Compound, Symmetry, System, Functional, Result
TiSi3O8, P3, -, DFT-PBE, lattice constant a 5.275 Å; unit-cell parameter c 8.953 Å; crystal density 2.002 g/cm3; mean nearest-neighbor separation 1.640 Å
trigonal Mo3ZrC2N2, P-3m1, (11-20) in-plane biaxial strain of +1%, DFT-r2SCAN, lattice constant a 2.974 Å; unit-cell parameter c 11.69 Å; crystal density 8.066 g/cm3; mean nearest-neighbor separation 2.194 Å; minimum distance from C to its nearest neighbors 2.151 Å; maximum first-shell bond length around carbon 2.398 Å
monoclinic Ga2InScN4, Pm, +3% uniaxial strain parallel to [100], DFT-PBE, lattice constant a 5.534 Å; b-axis lattice constant 3.352 Å; unit-cell parameter c 5.881 Å; crystal density 5.408 g/cm3; mean nearest-neighbor separation 2.016 Å; minimum distance from Ga to its nearest neighbors 1.959 Å
orthorhombic Ta2LiAgO6, Cmmm, external pressure of 4 GPa, DFT-PBE, lattice constant a 7.712 Å; b-axis lattice constant 7.757 Å; unit-cell parameter c 3.955 Å; crystal density 8.040 g/cm3; mean nearest-neighbor separation 2.079 Å; minimum distance from Ta to its nearest neighbors 1.977 Å